First-principles data

Ag7In3 [C2/m], (100) surface, 7.3 Å film by PBEsol -> surface energy per unit area 0.9 J/m²
tetragonal Nb2Rh(101) surface [I4/mcm, #140], d_slab = 4.0 Å by PET-MAD-S 1.6 (machine-learned potential) -> surface energy per unit area 2.4 J/m²
barite (barium sulphate), (001) surface, d_slab = 3.6 Å by r2SCAN+D3(BJ) -> surface energy per unit area 0.5 J/m²
rhombohedral KS2Tm(11-20) surface [R-3m, #166], d_slab = 6.0 Å by PBEsol -> surface energy per unit area 0.7 J/m²
tetragonal NbTa8(110) surface [I4/mmm, #139], d_slab = 7.0 Å by r²SCAN -> surface energy per unit area 2.6 J/m²
rhombohedral Cd4S4SeSn(11-20) surface [R3m, #160], d_slab = 5.8 Å by PBEsol (remark: doubtful: the cell's symmetry or starting geometry may have kept it from a lower structure) -> surface energy per unit area 0.7 J/m²
orthorhombic MnTiV2(100) surface [Immm, #71], d_slab = 4.4 Å by BEEF-vdW (remark: doubtful: it includes the strain energy of another functional's geometry) -> surface energy per unit area 2.5 J/m²
tetragonal Br2Cs(110) surface [I4/mmm, #139], d_slab = 10.3 Å by MS1 (remark: doubtful: it includes the strain energy of another functional's geometry) -> surface energy per unit area 0.1 J/m²
hexagonal FeGeTa(11-20) surface [P6_3mc, #186], d_slab = 8.1 Å by r²SCAN -> surface energy per unit area 1.9 J/m²
tetragonal SnZr2(100) surface [P4/nmm, #129], d_slab = 8.1 Å by MACE-MPA-0 (machine-learned potential) -> surface energy per unit area 1.4 J/m²
tetragonal PtTa5W4(110) surface [P4/mmm, #123], d_slab = 9.1 Å by PET-OMat-S (machine-learned potential) -> surface energy per unit area 2.6 J/m²
hexagonal As2SiTi3Zr3(10-10) surface [P-62m, #189], d_slab = 12.0 Å by r²SCAN -> surface energy per unit area 2.0 J/m²
Lu2BiO2 [I4/mmm], (101) surface, 3.6 Å film by MACE-MPA-0 (machine-learned potential) -> surface energy per unit area 0.9 J/m²
tetragonal Au5InY4(110) surface [P4/mmm, #123], d_slab = 10.0 Å by r²SCAN -> surface energy per unit area 0.9 J/m²
tetragonal BaLa2Mg3(110) surface [P4/mmm, #123], d_slab = 11.3 Å by BLYP -> surface energy per unit area 0.5 J/m²
monoclinic BaPt2Sb2(110) surface [C2/m, #12], d_slab = 19.1 Å by r2SCAN+rVV10+SOC (remark: doubtful: it includes the strain energy of another functional's geometry) -> surface energy per unit area 0.8 J/m²
C54 titanium digermanide(110) surface [Fddd, #70], d_slab = 6.5 Å by PET-MAD-S 1.6 (machine-learned potential) -> surface energy per unit area 1.3 J/m²
monoclinic MoTa2(100) surface [C2/m, #12], d_slab = 8.0 Å by PET-OMAD-S (machine-learned potential) -> surface energy per unit area 3.1 J/m²
tetragonal BaCo4P4Y(101) surface [P4/mmm, #123], d_slab = 10.6 Å by HSE06 (remark: doubtful: it includes the strain energy of another functional's geometry) -> surface energy per unit area 1.1 J/m²
tetragonal AgCuIn2Te4(100) surface [I-42m, #121], d_slab = 6.3 Å by PET-OMat-S (machine-learned potential) -> surface energy per unit area 0.5 J/m²
monoclinic SSe3Zn4(010) surface [Cm, #8], d_slab = 9.8 Å by HSE06 -> surface energy per unit area 0.4 J/m²
NiSn3 [P63/m], (0001) surface, 5.9 Å film by PBEsol -> surface energy per unit area 0.6 J/m²
tetragonal NPtScTi2(100) surface [I4/mcm, #140], d_slab = 8.5 Å by GAM (remark: doubtful: it includes the strain energy of another functional's geometry) -> surface energy per unit area 2.0 J/m²
BeZnS2 [Pna21], (100) surface, 6.2 Å film by SCAN+rVV10 (remark: doubtful: it includes the strain energy of another functional's geometry) -> surface energy per unit area 0.6 J/m²